Formula  System  Method  Remark  Energy (enthalpy) relative to AbBcA BaCcB stacking [meV per unit cell]  d_int (distance between the layers' facing atomic planes) [Å]
a bilayer of α-In2Se3-type In2S3 (fourfold side up) on α-In2Se3-type In2S3 (fourfold side down) in AbBcA AcBbA stacking  under a vertical pressure of 8 GPa, sites lettered from the bottom, anions in capitals  optB86b-vdW  not checked against measurements; a layer's own planes slip at some shifts, so it may keep its form only by symmetry  604.14  3.045